DFT results

Q: What does r²SCAN give for TiIr$_{4}$Ge$_{3}$ (space group #139)?
A: The D(E) averaged from about 0.2 eV below to about 0.2 eV above E$_{F}$ is 0.781 states/eV per atom.

Task: estimate the TM result for BaSrMnVO$_{6}$ (space group #216) (remark: doubtful).
Answer: ΔH$_{f}$ -2.7 eV atom⁻¹

Q: What does r²SCAN give for Sc$_{3}$Co$_{2}$Zn (space group #123)?
A: The D(E) averaged from about 0.2 eV below to about 0.2 eV above E$_{F}$ is 0.438 states/eV per atom, the DOS spin polarization near E$_{F}$ is 33.94 %, the VRH shear modulus G is 58.86 GPa, the E$_{Hill}$ is 145.2 GPa, the single-crystal elastic constant C11 is 167.2 GPa and the single-crystal elastic constant C12 is 46.71 GPa.

Q: What does SOGGA11 give for NbCoNiAl (space group #216)?
A: The orbital moment of the most magnetic element is 0.025 Bohr magnetons.

Task: estimate the PBEsol result for D019 MoCo$_{3}$ (under biaxial strain of +0.5% in the (0001) plane).
Answer: D(E) averaged from about 0.2 eV below to about 0.2 eV above E$_{F}$ 0.828 states/eV per atom, DOS spin polarization near E$_{F}$ -0.94 %, largest single-site spin moment (m$_{max}$) 0.315 Bohr magnetons, strain energy 0.986 meV atom⁻¹ and ⟨σ$_{∥}$⟩ (tension positive) 2.921 GPa

Task: estimate the HSE06 result for Ru$_{3}$Ge (space group #221) (remark: without LO-TO splitting).
Answer: highest optical phonon frequency at Γ 215 cm-1

Task: estimate the r²SCAN result for Nb$_{4}$GaC$_{2}$As (space group #187) (at 3 gigapascals).
Answer: D(E) averaged from about 0.2 eV below to about 0.2 eV above E$_{F}$ 0.325 states/eV per atom

Task: estimate the HSE06 result for Y2Sc2InN5 (space group C2/m).
Answer: strong-absorption edge at α = 10 × 10⁴ cm⁻¹ 2.876 eV, reflectance at 589 nm 24.74 %, real refractive index (589 nm) 2.979, extinction coefficient at 589 nm 0.000, real refractive index (193 nm) 2.563 and extinction coefficient at 193 nm 1.571

Task: estimate the r2SCAN+D3(BJ) result for YZnPS (space group #166).
Answer: ΔH$_{f}$ -1.4 eV atom⁻¹

Task: estimate the r2SCAN+D3(BJ)-ATM result for Si$_{2}$HCl$_{5}$ (space group #14) (at 0.5 gigapascals).
Answer: hole effective mass m$_{h}$* harmonically averaged over directions 2.673 mₑ

Q: What does HSE06+D3 give for MgV2O2F8 (space group C2/m) (-1% biaxial strain in the (001) plane)?
A: The lattice constant a is 8.436 Å, the lattice constant b is 6.346 Å, the unit-cell edge length c is 7.647 Å, the mass per unit volume is 2.801 g/cm³, the mean nearest-neighbor separation is 1.747 Å and the min. O–1NN distance is 1.544 Å.

Q: What does PET-MAD-S 1.6 (machine-learned potential) give for RbZnBi (space group #129)?
A: The average volume per atom is 33 Å^3/atom.

Q: What does HSE06 give for BaSrH$_{2}$Br$_{4}$ (space group #1) (P1-type order, 50% pairs of dissimilar atoms)?
A: The average volume per atom is 29 Å^3/atom.

Q: What does r²SCAN give for HfZr2Pt4Ge2Si2 (space group Immm)?
A: The D(E) averaged from about 0.4 eV below to about 0.4 eV above E$_{F}$ is 0.274 states/eV per atom, the VRH shear modulus G is 84.90 GPa, the E$_{Hill}$ is 221.8 GPa, the Hill-averaged Poisson ratio is 0.306, the longitudinal wave speed c$_{L}$ in a polycrystal is 4.987 km s⁻¹ and the transverse acoustic velocity v$_{T}$ in polycrystalline form is 2.637 km s⁻¹.

Task: estimate the r2SCAN+rVV10 result for SrGe$_{2}$I$_{6}$ (space group #12) ((001) plane strained biaxially by +2%, remaining dimensions unchanged).
Answer: strain energy 3.045 meV atom⁻¹ and ⟨σ$_{∥}$⟩ (tension positive) 0.644 GPa

Q: What does r2SCAN0 give for FrLiHgSe$_{2}$ (space group #119)?
A: The strong-absorption edge at α = 10 × 10⁴ cm⁻¹ is 3.295 eV, the reflectance at 589 nm is 17.59 %, the real refractive index (589 nm) is 2.445, the extinction coefficient at 589 nm is 0.000, the real refractive index (193 nm) is 2.670 and the extinction coefficient at 193 nm is 0.907.

Task: estimate the rVV10 result for orthorhombic CHN (remark: doubtful: it relaxed to a cell whose proportions differ from the given one's by over 8%).
Answer: electron effective mass 0.98 mₑ

Q: What does PET-OMat-S (machine-learned potential) give for CoAgSn2 (space group P-3m1) (remark: without LO-TO splitting)?
A: The highest optical phonon frequency at Γ is 200 cm-1.

Q: What does PBEsol give for Mn$_{3}$CuPtNi$_{7}$ (space group #47)?
A: The mass per unit volume is 10.19 g/cm³, the mean nearest-neighbor separation is 2.475 Å, the lattice constant a is 3.540 Å, the lattice constant b is 3.590 Å, the unit-cell edge length c is 10.70 Å and the avg. NN distance at the Mn site (12 neighbors) is 2.522 Å.

Q: What does RPA@r2SCAN give for Na2NbVS4 (space group P-6m2) (remark: doubtful: it includes the strain energy of another functional's geometry)?
A: The ΔH$_{f}$ is -1.4 eV atom⁻¹.

Q: What does HSE06 give for ScTiFe$_{2}$C (space group #123) (remark: doubtful: it includes the strain energy of another functional's geometry)?
A: The ΔH$_{f}$ is 0.4 eV atom⁻¹.

Q: What does TM give for Rb$_{2}$FeBr$_{5}$ (space group #107) (remark: not the ground state; doubtful: it includes the strain energy of another functional's geometry)?
A: The ΔH$_{f}$ is -1.3 eV atom⁻¹.

Q: What does r2SCAN+rVV10 give for TiSn2SSe5 (space group P3m1) (on the lattice of HfSn2SSe5)?
A: The calculated E$_{gap}$ is 0.5 eV.

Task: estimate the HSE06 result for Ba$_{2}$CoAgN$_{2}$ (space group #47).
Answer: ΔH$_{f}$ -0.3 eV atom⁻¹